{"formula": "Ge4MoO11", "sg": "P-1", "xc": "r²SCAN", "magnetic moment per atom [μB/atom]": 0.00}
{"formula": "AlN", "sg": "Pbam", "case": "wavelength: 193, thickness: 2000, diameter: 80, bias: 5, gap: HSE06, bands: semilocal", "xc": "a photodiode's simulation (drift-diffusion, with HSE06's gap and AMSET on r²SCAN's bands)", "QE (λ = 193 nm) [%]": 100}
{"formula": "Cu2HfO3", "sg": "P63/mcm", "xc": "r²SCAN+U", "bulk modulus B [GPa]": 120}
{"formula": "Ni6PtO8", "sg": "#225", "xc": "r²SCAN+U+rVV10", "calculated lowest direct bandgap [eV]": 2.99}
{"formula": "Sr4CrV3O12", "sg": "#65", "xc": "r²SCAN+U", "bulk modulus B [GPa]": 184}
{"formula": "Mg2NTe (0001)", "sg": "#194", "xc": "r²SCAN", "surface energy σ [J/m2]": 0.07}
{"formula": "RuAs4", "sg": "#15", "case": "wavelength: 980, thickness: 1000, diameter: 20, bias: 1, gap: HSE06, bands: hse06, shift: -0.28", "xc": "a photodiode's simulation (drift-diffusion from r²SCAN+rVV10 and HSE06, with an input set by hand)", "remark": "with an input set by hand", "photodiode 3 dB bandwidth [GHz]": 19.86, "QE (λ = 980 nm) [%]": 72, "bandwidth-efficiency product [GHz]": 14.28, "J_sat [A/cm²]": 2174.7}
{"formula": "LiCdGa", "sg": "#62", "xc": "r²SCAN", "volumetric mass density [g/cm3]": 5.96, "E_coh per atom [eV atom⁻¹]": 2.02, "DOS at EF [per eV per atom]": 0.186}
{"formula": "RhTiSbO6", "sg": "#102", "xc": "r²SCAN+U", "bulk modulus B [GPa]": 231}
{"formula": "MnTiO4", "sg": "#65", "case": "temperature: 300", "xc": "r²SCAN+U", "r2SCAN+U BTE 4ph share of heat-carrying phonon scattering at room temperature [%]": 6.1, "thermal-conductivity-weighted median phonon mean free path Λ50 at room temperature (Boltzmann transport, r2SCAN with Hubbard U) [nm]": 41.2}
{"formula": "Bi2O3", "sg": "#217", "xc": "HSE", "calculated energy band gap [eV]": 0.83, "experiment": "Bi2O3 (phase not stated): band gap = 2.8 eV (n-type)"}
{"formula": "CaIr4Sn2Sb10", "sg": "#1", "xc": "r²SCAN+rVV10", "volume per atom [Å³ per atom]": 23.9}
{"formula": "OsSi2 (110)", "sg": "#64", "xc": "r²SCAN", "work function [eV]": 4.92}
{"formula": "Zr2Cl3", "sg": "#164", "xc": "r²SCAN+rVV10", "volumetric mass density [g/cm3]": 4.38, "E_hull (compound itself excluded from the hull) [meV per atom]": 1, "E_coh per atom [eV atom⁻¹]": 5.04, "DOS at EF [per eV per atom]": 0.11}
{"formula": "galaxite (MnAl2O4)", "xc": "r²SCAN+U", "ΔEf [eV atom⁻¹]": -3.02, "experiment": "formation enthalpy = -3.1098 eV/atom (298 K)"}
{"formula": "AgGaGeSiP4", "sg": "I-4", "case": "(110) surface", "xc": "r²SCAN+rVV10", "remark": "may be polar", "surface energy σ [J/m2]": 1.00}